First-principles data

Crystal & Space group & Functional & Highest LO frequency of the IR-active modes [cm⁻¹] \\
\hline
SrBiGaO5 & C2/c & r²SCAN & 722 \\
double perovskite Ca2MgIrO6 & - & r²SCAN and HSE06 & 762 \\
Cd2P2O7 & P-1 & r²SCAN & 1211 \\
LaV(PO4)2 & C2, monoclinic & r²SCAN+U and HSE06 & 1207 \\
Li2Ta4O11 & R-3c & r²SCAN & 917 \\
silver titanium fluoride AgTiF6 & P-1, triclinic & r²SCAN and HSE06 & 743 \\
calcium yttrium bismuth selenide CaYBiSe4 & P2/m, monoclinic & r²SCAN and r²SCAN+rVV10 & 245 \\
Ba9Y2Si6O24 & R-3, rhombohedral & r²SCAN & 1060 \\
TiF4 & P-1 & r²SCAN and r²SCAN+rVV10 & 850 \\
wurtz-stannite Ag2CdSiS4 & - & r²SCAN & 542 \\
sodium iron oxide Na4FeO3 & Cc, monoclinic & r²SCAN+U and HSE06 & 647 \\
cobalt vanadium oxide CoVO3 & P-1, triclinic & r²SCAN+U and HSE06 & 824 \\
CsHIF7 & P-1, triclinic & r²SCAN & 2662 \\
BaMg2V2O8 & I41/acd & r²SCAN & 927 \\
barium hafnium tin oxide Ba3HfSn2O9 & P-3m1, trigonal & r²SCAN & 739 \\
V4O5(AsO4)2 & P1, triclinic & r²SCAN and HSE06 & 960 \\
barium tin sulfide Ba2SnS4 & Ama2, orthorhombic & r²SCAN and r²SCAN+rVV10 & 367 \\
garnet-type Sr3Y2Ge3O12 & - & r²SCAN & 769 \\
calcium indium fluoride CaInF5 & C2/c, monoclinic & r²SCAN & 627 \\
beta-HfMo2O8 & C2/c, monoclinic & r²SCAN & 1023 \\
Sr6YAl(BO3)6 & R-3, rhombohedral & r²SCAN & 1355 \\
beta-CaAlF5 & - & r²SCAN & 766 \\
strontium aluminum arsenide Sr3Al2As4 & C2/c, monoclinic & r²SCAN and r²SCAN+rVV10 & 351 \\
LiGa(NH2)4 & P21 & r²SCAN and r²SCAN+rVV10 & 3569 \\
Sr2Ta2O7 & C2/m & r²SCAN & 918 \\
ordered In0.5Ga0.5As0.5P0.5 & R3m, rhombohedral & r²SCAN and r²SCAN+rVV10 & 342 \\
magnesium chromium nitride MgCrN2 & P63/mmc, hexagonal & r²SCAN and HSE06 & 791 \\
barium gallium tantalum oxide Ba4GaTaO8 & Cmmm, orthorhombic & r²SCAN & 621 \\
Li2SO4·H2O & P21 & r²SCAN & 3662 \\
barium lanthanum silver telluride BaLaAgTe3 & P21/m, monoclinic & r²SCAN and r²SCAN+rVV10 & 164 \\
Ag2InAsS4 & P1, triclinic & r²SCAN & 346 \\
RhSbAs & P21/c, monoclinic & r²SCAN & 282 \\